Calculated properties

formula	symmetry	system	functional	remark	ΔH_f [eV per atom]	measured
MgLaYO4	Aem2	-	SevenNet-l3i5+D3(BJ) (machine-learned potential)	-	-3.26	-
SrVF6	R-3m	-	BLYP	doubtful: it includes the strain energy of another functional's geometry	-3.46	-
ZrTaGaC	P-3m1	P-3m1 site ordering, fraction of unlike pairs = 17%	PET-OMat-S (machine-learned potential)	-	-0.67	-
Cu2SiS3	Cm	-	PET-MAD-S 1.6 (machine-learned potential)	-	-0.44	-
AlSbO4	Cmcm	-	PBEsol	-	-1.90	-
ZrCo2Sb2	P-3m1	-	PBEsol	-	-0.30	-
MgZr3N4	Pm-3m	-	r2SCAN	doubtful	-1.82	-
InAl3NSb3	R3m	-	OFR2	-	-0.11	-
Au5Cu	P-62m	-	PBEsol	-	0.01	-
Hf3Ru	Pm-3n	-	LDA	-	-0.16	-
Pd12CuSn3	P4/mmm	-	MACE-MPA-0 (machine-learned potential)	-	-0.39	-
Pb4HgSTe4	I4mm	-	PBEsol	-	-0.28	-
W2MoSe3STe2	P1	P1 site ordering, fraction of unlike pairs = 38%	r2SCAN+D3(BJ)	-	-0.54	-
Rh4Zn3Sb	I4/mmm	-	PET-MAD-S 1.6 (machine-learned potential)	-	-0.50	-
PdNi7Si8	Cm	-	revTPSS	doubtful: it includes the strain energy of another functional's geometry	-0.56	-
WRhPd6	P4/mmm	-	HSE06	doubtful: it includes the strain energy of another functional's geometry	-0.03	-
Ta5Se4	I4/m	-	r2SCAN+D3(BJ)	-	-0.58	-
Ti2Rh	I4/mmm	-	SevenNet-0 (machine-learned potential)	-	-0.67	-
Ir2Pt2Ni3Al7	P4/mmm	-	LDA	doubtful: it includes the strain energy of another functional's geometry	-0.85	-
lithium orthotellurate	R-3	-	HSE06	-	-1.91	-
In2RuAlO6	R-3	-	rSCAN	doubtful: it includes the strain energy of another functional's geometry	-1.90	-
Mg3La3Pt2Pd	P-62m	-	r2SCAN	-	-0.88	-
MgPb2Sn2Se5	R3m	-	r2SCAN	-	-0.69	-
VWNi8	Pmmm	-	SevenNet-l3i5 (machine-learned potential)	-	-0.10	-
Zr8Ir5RhMn2	Cm	-	r2SCAN	doubtful	-0.72	-
MoPt3Si5	P3m1	-	r2SCAN	-	-0.33	-
NaC	Fm-3m	-	LAK	doubtful: it includes the strain energy of another functional's geometry	2.53	Na2C2 (I41/acd): formation enthalpy 4.1 kcal/mol
SrYCuS2Se	Cmcm	-	WC	doubtful: it includes the strain energy of another functional's geometry	-1.77	-
HgReF6	R-3	-	r2SCAN	doubtful: it includes the strain energy of another functional's geometry	-1.92	-
In5BAlP7	R3m	-	PET-MAD-S 1.6 (machine-learned potential)	-	-0.24	-
AlNbO4	P2/c	-	r2SCAN	-	-3.14	-
U2Ru2Ga	P4/mbm	-	rMS-RPBEl	doubtful: it includes the strain energy of another functional's geometry	-0.19	-